When a Ga atom (bonded to 5 O; 3.69 Å from the defect) at interstitial H (charge -1; as a hydroxyl; nearest metals Ga at 2.4 Å, Ga at 2.5 Å, Zn at 2.5 Å, In at 2.7 Å and In at 2.7 Å) in amorphous In-Ga-Zn oxide (In:Ga:Zn = 3:2:1) is calculated with r²SCAN (remark: not checked against measurements; a learned potential made the glass; it may ionize in a larger cell; metals trap two of the electrons, and in HSE06 such forms are almost never as stable as charge +1; without the cell's charged background, about 0.2 eV higher per unit of positive charge; with the core hole its sign may differ), the initial-state Ga 1s core-level shift (CLS) from the mean Ga binding energy in the defect-free film is -0.24 eV and the ΔEB(Ga 1s, initial state) with respect to the same site in the defect-free cell is -0.22 eV.
When a Ga atom (bonded to 4 O; 2.96 Å from the defect) at an O vacancy holding one H (charge -1; as H on metal; the missing O was bonded to 1 In and 3 Zn; nearest metals In at 1.6 Å, Zn at 2.0 Å, Zn at 2.0 Å, Zn at 2.2 Å and Zn at 3.1 Å) in amorphous In-Ga-Zn-O (In:Ga:Zn = 2:1:3) is calculated with r²SCAN (remark: not checked against measurements; a learned potential made the glass; it may ionize in a larger cell; metals trap two of the electrons, and in HSE06 such forms are almost never as stable as charge +1; without the cell's charged background, about 0.2 eV higher per unit of positive charge; with the core hole its sign may differ), the initial-state Ga 1s core-level shift (CLS) from the mean Ga binding energy in the defect-free film is -0.21 eV and the ΔEB(Ga 1s, initial state) with respect to the same site in the defect-free cell is -0.07 eV.
When a Ga atom (bonded to 4 O; 3.77 Å from the defect) at interstitial H (charge -1; as H on metal; nearest metals Ga at 1.5 Å, Ga at 2.5 Å, Ga at 3.0 Å, Ga at 3.1 Å and Ga at 3.3 Å) in amorphous indium gallium oxide with an atomic In:Ga ratio of 1:2 is calculated with r²SCAN (remark: not checked against measurements; a learned potential made the glass; usually not the lowest form at this charge; without the cell's charged background, about 0.2 eV higher per unit of positive charge; with the core hole its sign may differ), the initial-state Ga 1s core-level shift (CLS) from the mean Ga binding energy in the defect-free film is 0.04 eV and the ΔEB(Ga 1s, initial state) with respect to the same site in the defect-free cell is -0.36 eV.
When a Ga atom (bonded to 4 O; 3.87 Å from the defect) at interstitial H (charge -1; as H on metal; nearest metals Ga at 1.6 Å, Zn at 2.1 Å, In at 2.8 Å, Zn at 3.0 Å and Zn at 3.2 Å) in amorphous In-Ga-Zn-O (In:Ga:Zn = 1:2:1) is calculated with r²SCAN (remark: not checked against measurements; a learned potential made the glass; usually not the lowest form at this charge; without the cell's charged background, about 0.2 eV higher per unit of positive charge; with the core hole its sign may differ), the initial-state Ga 1s core-level shift (CLS) from the mean Ga binding energy in the defect-free film is -0.11 eV and the ΔEB(Ga 1s, initial state) with respect to the same site in the defect-free cell is -0.04 eV.
We ran r²SCAN on a Ga atom (neighbours O at 1.83, 1.86 and 1.96 Å; H at 1.56 Å; nearest metal Ga at 2.90 Å; 1.56 Å from the defect) at an O vacancy holding two H (charge +2; as one H on metal and a hydroxyl; the missing O was bonded to 2 Ga and 2 Zn; nearest metals Zn at 1.5 Å, Ga at 1.9 Å, Zn at 2.2 Å, Ga at 2.3 Å and Ga at 3.3 Å) in amorphous In-Ga-Zn-O (In:Ga:Zn = 1:3:2) (remark: not checked against measurements; a learned potential made the glass; without the cell's charged background, about 0.2 eV higher per unit of positive charge; with the core hole its sign may differ) and found that its initial-state Ga 1s core-level shift (CLS) from the mean Ga binding energy in the defect-free film is 0.68 eV and its ΔEB(Ga 1s, initial state) with respect to the same site in the defect-free cell is 0.46 eV.
When a Ga atom (bonded to 5 O; 2.45 Å from the defect) at interstitial H (charge +1; as a hydroxyl; nearest metals In at 2.3 Å, Ga at 2.4 Å, Ga at 2.7 Å, In at 3.0 Å and In at 3.2 Å) in amorphous indium gallium oxide with an atomic In:Ga ratio of 2:1 is calculated with r²SCAN (remark: not checked against measurements; a learned potential made the glass; without the cell's charged background, about 0.2 eV higher per unit of positive charge; with the core hole its sign may differ), the initial-state Ga 1s core-level shift (CLS) from the mean Ga binding energy in the defect-free film is 0.06 eV and the ΔEB(Ga 1s, initial state) with respect to the same site in the defect-free cell is 0.14 eV.
We ran r²SCAN on a Ga atom (neighbours O at 1.85, 1.87 and 1.91 Å; H at 1.58 Å; nearest metal Zn at 2.96 Å; 1.58 Å from the defect) at an O vacancy holding two H (charge +2; as one H on metal and a hydroxyl; the missing O was bonded to 1 Ga and 3 Zn; nearest metals Ga at 1.7 Å, Zn at 2.3 Å, Zn at 2.8 Å, Zn at 3.0 Å and Zn at 3.4 Å) in amorphous gallium zinc oxide with an atomic Ga:Zn ratio of 1:2 (remark: not checked against measurements; a learned potential made the glass; without the cell's charged background, about 0.2 eV higher per unit of positive charge; with the core hole its sign may differ) and found that its initial-state Ga 1s core-level shift (CLS) from the mean Ga binding energy in the defect-free film is 0.15 eV and its ΔEB(Ga 1s, initial state) with respect to the same site in the defect-free cell is 0.21 eV.
We ran r²SCAN on a Ga atom (bonded to 4 O; 3.91 Å from the defect) at interstitial H (charge -1; as a hydroxyl; nearest metals Ga at 2.4 Å, Ga at 2.5 Å, Ga at 2.5 Å, Ga at 2.7 Å and Ga at 2.8 Å) in amorphous In-Ga oxide (In:Ga = 1:5) (remark: not checked against measurements; a learned potential made the glass; metals trap two of the electrons, and in HSE06 such forms are almost never as stable as charge +1; without the cell's charged background, about 0.2 eV higher per unit of positive charge; with the core hole its sign may differ) and found that its initial-state Ga 1s core-level shift (CLS) from the mean Ga binding energy in the defect-free film is 0.18 eV and its ΔEB(Ga 1s, initial state) with respect to the same site in the defect-free cell is -0.01 eV.
We ran r²SCAN on a Ga atom (bonded to 4 O; 2.98 Å from the defect) at two interstitial H from a split H2 (charge 0; as one H on metal and a hydroxyl; the metals nearest to either H are In at 1.9 Å, Zn at 2.4 Å, Zn at 2.4 Å, Zn at 2.5 Å and Zn at 2.5 Å) in amorphous In-Ga-Zn-O (In:Ga:Zn = 2:1:2) (remark: not checked against measurements; a learned potential made the glass; with the core hole its sign may differ) and found that its initial-state Ga 1s core-level shift (CLS) from the mean Ga binding energy in the defect-free film is -0.28 eV and its ΔEB(Ga 1s, initial state) with respect to the same site in the defect-free cell is 0.03 eV.
When a Ga atom (with a share of the trapped electrons; neighbours O at 1.94, 2.04 and 2.04 Å; H at 1.73 Å; nearest metal In at 2.66 Å; 1.53 Å from the defect) at an O vacancy holding one H (charge -1; as H on metal; the missing O was bonded to 1 In, 1 Ga and 1 Zn; nearest metals Ga at 1.5 Å, In at 1.9 Å, Zn at 2.4 Å, Ga at 3.4 Å and Ga at 3.6 Å) in amorphous In-Ga-Zn-O (In:Ga:Zn = 2:1:1) is calculated with r²SCAN (remark: not checked against measurements; a learned potential made the glass; it may ionize in a larger cell; metals trap two of the electrons, and in HSE06 such forms are almost never as stable as charge +1; without the cell's charged background, about 0.2 eV higher per unit of positive charge; with the core hole its sign may differ), the initial-state Ga 1s core-level shift (CLS) from the mean Ga binding energy in the defect-free film is 0.18 eV and the ΔEB(Ga 1s, initial state) with respect to the same site in the defect-free cell is 0.22 eV.
When a Ga atom (bonded to 5 O; 2.40 Å from the defect) at interstitial H (charge -1; as a hydroxyl; nearest metals Ga at 2.4 Å, Zn at 2.4 Å, Zn at 2.5 Å, Ga at 3.0 Å and Ga at 3.4 Å) in amorphous gallium zinc oxide with an atomic Ga:Zn ratio of 2:1 is calculated with r²SCAN (remark: not checked against measurements; a learned potential made the glass; metals trap two of the electrons; includes a lasting rearrangement of the glass; without the cell's charged background, about 0.2 eV higher per unit of positive charge; with the core hole its sign may differ), the initial-state Ga 1s core-level shift (CLS) from the mean Ga binding energy in the defect-free film is 0.07 eV and the ΔEB(Ga 1s, initial state) with respect to the same site in the defect-free cell is 0.56 eV.
We ran r²SCAN on a Ga atom (with a share of the trapped electrons; neighbours O at 1.86, 1.90 and 1.91 Å; nearest metal In at 2.61 Å; 1.95 Å from the defect) at an O vacancy with one H 4.2 Å away (charge -1; as H on metal; the missing O was bonded to 2 In and 2 Ga; the metals nearest to the vacant site are In at 1.6 Å, Zn at 1.8 Å, Ga at 1.9 Å, Ga at 3.1 Å and Ga at 3.6 Å) in amorphous In-Ga-Zn-O (In:Ga:Zn = 2:3:1) (remark: not checked against measurements; a learned potential made the glass; it may ionize in a larger cell; metals trap two of the electrons, and in HSE06 such forms are almost never as stable as charge +1; without the cell's charged background, about 0.2 eV higher per unit of positive charge; with the core hole its sign may differ) and found that its initial-state Ga 1s core-level shift (CLS) from the mean Ga binding energy in the defect-free film is -0.17 eV and its ΔEB(Ga 1s, initial state) with respect to the same site in the defect-free cell is 0.34 eV.
We ran r²SCAN on a Ga atom (bonded to 5 O; to 4 O without the defect; 3.20 Å from the defect) at an O vacancy (charge +2; the missing O was bonded to 3 Ga; nearest metals Ga at 1.9 Å, Ga at 2.4 Å, Ga at 2.7 Å, Ga at 3.0 Å and Ga at 3.2 Å) in a-Ga2O3 (remark: not checked against measurements; a learned potential made the glass; without the cell's charged background, about 0.2 eV higher per unit of positive charge; with the core hole its sign may differ) and found that its initial-state Ga 1s core-level shift (CLS) from the mean Ga binding energy in the defect-free film is 0.51 eV and its ΔEB(Ga 1s, initial state) with respect to the same site in the defect-free cell is 0.45 eV.
When a Ga atom (bonded to 4 O; 2.29 Å from the defect) at interstitial H (charge -1; as a hydroxyl; nearest metals Ga at 2.3 Å, Zn at 2.5 Å, Ga at 2.5 Å, Ga at 2.8 Å and Zn at 3.0 Å) in amorphous In-Ga-Zn-O (In:Ga:Zn = 1:1:2) is calculated with r²SCAN (remark: not checked against measurements; a learned potential made the glass; metals trap two of the electrons, and in HSE06 such forms are almost never as stable as charge +1; includes a lasting rearrangement of the glass; without the cell's charged background, about 0.2 eV higher per unit of positive charge; with the core hole its sign may differ), the initial-state Ga 1s core-level shift (CLS) from the mean Ga binding energy in the defect-free film is 0.00 eV and the ΔEB(Ga 1s, initial state) with respect to the same site in the defect-free cell is -0.36 eV.
We ran r²SCAN on a Ga atom (bonded to 4 O; 2.85 Å from the defect) at interstitial H (charge -1; as H on metal; nearest metals Ga at 1.5 Å, Ga at 2.5 Å, Ga at 2.8 Å, Ga at 2.9 Å and Ga at 2.9 Å) in amorphous gallium zinc oxide with an atomic Ga:Zn ratio of 5:1 (remark: not checked against measurements; a learned potential made the glass; usually not the lowest form at this charge; includes a lasting rearrangement of the glass; without the cell's charged background, about 0.2 eV higher per unit of positive charge; with the core hole its sign may differ) and found that its initial-state Ga 1s core-level shift (CLS) from the mean Ga binding energy in the defect-free film is -0.30 eV and its ΔEB(Ga 1s, initial state) with respect to the same site in the defect-free cell is 0.00 eV.
We ran r²SCAN on a Ga atom (bonded to 5 O; 2.64 Å from the defect) at an O vacancy (charge 0; the missing O was bonded to 2 In and 2 Ga; nearest metals Ga at 1.3 Å, In at 1.9 Å, In at 2.2 Å, Ga at 2.6 Å and Ga at 3.6 Å) in amorphous indium gallium oxide with an atomic In:Ga ratio of 1:1 (remark: not checked against measurements; a learned potential made the glass; with the core hole its sign may differ) and found that its initial-state Ga 1s core-level shift (CLS) from the mean Ga binding energy in the defect-free film is 0.32 eV and its ΔEB(Ga 1s, initial state) with respect to the same site in the defect-free cell is 0.17 eV.
When a Ga atom (bonded to 4 O; 3.88 Å from the defect) at an O vacancy with one H 3.6 Å away (charge -1; as H on metal; the missing O was bonded to 3 In and 1 Ga; the metals nearest to the vacant site are Zn at 1.5 Å, Ga at 1.6 Å, In at 2.5 Å, Zn at 2.8 Å and Zn at 3.5 Å) in amorphous In-Ga-Zn-O (In:Ga:Zn = 3:1:2) is calculated with r²SCAN (remark: not checked against measurements; a learned potential made the glass; it may ionize in a larger cell; metals trap two of the electrons, and in HSE06 such forms are almost never as stable as charge +1; without the cell's charged background, about 0.2 eV higher per unit of positive charge; with the core hole its sign may differ), the initial-state Ga 1s core-level shift (CLS) from the mean Ga binding energy in the defect-free film is -0.13 eV and the ΔEB(Ga 1s, initial state) with respect to the same site in the defect-free cell is -0.13 eV.
When a Ga atom (bonded to 4 O; 3.80 Å from the defect) at an O vacancy (charge +2; the missing O was bonded to 1 Ga and 2 Zn; nearest metals Zn at 1.8 Å, Ga at 2.4 Å, Zn at 2.5 Å, Zn at 2.7 Å and Ga at 2.8 Å) in amorphous In-Ga-Zn-O (In:Ga:Zn = 1:3:6) is calculated with r²SCAN (remark: not checked against measurements; a learned potential made the glass; includes a lasting rearrangement of the glass; without the cell's charged background, about 0.2 eV higher per unit of positive charge; with the core hole its sign may differ), the initial-state Ga 1s core-level shift (CLS) from the mean Ga binding energy in the defect-free film is 0.14 eV and the ΔEB(Ga 1s, initial state) with respect to the same site in the defect-free cell is -0.12 eV.
When a Ga atom (bonded to 4 O; 2.98 Å from the defect) at an O vacancy (charge +2; the missing O was bonded to 2 Ga and 1 Zn; nearest metals Zn at 1.8 Å, Ga at 2.0 Å, Ga at 2.4 Å, Ga at 3.0 Å and Zn at 3.2 Å) in amorphous gallium zinc oxide with an atomic Ga:Zn ratio of 1:1 is calculated with r²SCAN (remark: not checked against measurements; a learned potential made the glass; without the cell's charged background, about 0.2 eV higher per unit of positive charge; with the core hole its sign may differ), the initial-state Ga 1s core-level shift (CLS) from the mean Ga binding energy in the defect-free film is 0.43 eV and the ΔEB(Ga 1s, initial state) with respect to the same site in the defect-free cell is 0.18 eV.
When a Ga atom (bonded to 5 O; 2.48 Å from the defect) at interstitial H (charge -1; as a hydroxyl; nearest metals Ga at 2.5 Å, In at 2.7 Å, In at 2.9 Å, In at 2.9 Å and In at 2.9 Å) in amorphous In-Ga-Zn oxide (In:Ga:Zn = 10:1:1) is calculated with r²SCAN (remark: not checked against measurements; a learned potential made the glass; metals trap two of the electrons, and in HSE06 such forms are almost never as stable as charge +1; without the cell's charged background, about 0.2 eV higher per unit of positive charge; with the core hole its sign may differ), the initial-state Ga 1s core-level shift (CLS) from the mean Ga binding energy in the defect-free film is -0.39 eV and the ΔEB(Ga 1s, initial state) with respect to the same site in the defect-free cell is -0.01 eV.